Computed values

0.5 ML O(3-fold hollow)/Mo(110)-(2×1), surface Mo atom (bonded to 2 O, H and 10 Mo; 1.1 Å below the adsorbate-free surface's top heavy atom; one of 2 alike) beside the adsorbed product of the step H2 → H* + H* (H2 dissociates at a bond to H), coverage = 0.89/nm2 / r2SCAN ΔSCF on r2SCAN+rVV10 geometries (remark: the product may have lower forms) / Mo 3d5/2 XPS peak position on a Fermi-referenced binding-energy scale calibrated with one measured line: 228.30 eV / XPS chemical shift of Mo 3d5/2 from the substrate component: 0.40 eV / initial-state Mo 3d5/2 chemical shift referenced to the substrate signal: 0.52 eV / final-state contribution to the Mo 3d5/2 core-level shift relative to the substrate peak: -0.12 eV